Computed values

Crystal	System	Method	Remark	Minimum removal energy over the sites sampled, any ligands coming from the surface [eV]
Al(100) + 6.3 H/nm² (adsorbed on the bare surface)	removal of one surface atom as Al(g), 1.27 nm² slab cell	rev-vdW-DF2//r²SCAN+rVV10	not checked against measurements; an upper bound	3.85
rearranged, initially bare β-Ga₂O₃(010) with 5.1 O/nm² each replaced by 2 Br	removal of one surface atom as GaBr3(g), 1.37 nm² slab cell	r²SCAN+rVV10	not checked against measurements; a rebuilt layer, which a real surface needn't reach; an upper bound	0.85
initially clean monoclinic ZrO₂(-111) with 3.0 O per nm² each replaced by 2 Br	removal of one surface atom as ZrBr4(g), 1.33 nm² slab cell	rev-vdW-DF2//r²SCAN+rVV10	not checked against measurements; an upper bound	5.06
rearranged form of amorphous Ta2O5 with OH, after adsorbing 6.3 HF per nm²	removal of one surface atom as TaF5(g), 1.27 nm² cell	r²SCAN+rVV10	not checked against measurements; a rebuilt layer, which a real surface needn't reach; an upper bound; one patch of a glass that a learned potential made	5.85
Br/TiN(100) with 5.6 Br atoms nm⁻² adsorbed on the originally clean surface	removal of one surface atom as TiBr(g), 0.71 nm² slab cell	rev-vdW-DF2//r²SCAN+rVV10	not checked against measurements; an upper bound	8.08
initially bare diamond(100), with symmetric dimers (2×1), after adsorbing 23.7 H per nm²	removal of one surface atom as CH4(g), 1.01 nm² cell	r²SCAN+rVV10	not checked against measurements; a rebuilt layer, which a real surface needn't reach; an upper bound; r2SCAN+rVV10's magnetism here may be an artefact	3.11
restructured a-SiO₂ with F after substituting 2 F for each of 2.8 O atoms per nm²	removal of one surface atom as SiF4(g), 1.45 nm² slab cell	HSE06//r²SCAN+rVV10	not checked against measurements; an upper bound; one patch of a glass that a learned potential made	3.55
initially bare Si0.5Ge0.5(100), with buckled dimers (p(2×2)), after adsorbing 6.5 HCl per nm²	removal of one surface atom as SiCl4(g), 1.23 nm² cell	r²SCAN+rVV10	not checked against measurements; a rebuilt layer, which a real surface needn't reach; an upper bound; one random arrangement of the alloy	2.53
Si(111), with one H on each top Si atom, after replacing 2.6 H per nm² by I	removal of one surface atom as SiI2(g), 1.15 nm² cell	r²SCAN+rVV10	not checked against measurements; an upper bound	6.93
Cl/RuAl(110) with 16.0 Cl atoms nm⁻² adsorbed on the originally clean surface	removal of one surface atom as Ru(g), 1.00 nm² slab cell	r²SCAN+rVV10	not checked against measurements; a rebuilt layer, which a real surface needn't reach; an upper bound; r2SCAN+rVV10's magnetism here may be an artefact	6.48
(2×2)-O/Ru(0001) (1/4 ML O, hcp) with an additional 4.0 F nm⁻² adsorbed	removal of one surface atom as RuO2F2(g), 1.01 nm² slab cell	r²SCAN+rVV10	not checked against measurements; an upper bound	8.81
Cl-substituted hydroxylated hexagonal La₂O₃(0001) (rearranged OH termination, 2.5 OH replaced per nm²)	removal of one surface atom as LaCl3(g), 1.20 nm² slab cell	HSE06//r²SCAN+rVV10	not checked against measurements; an upper bound	6.12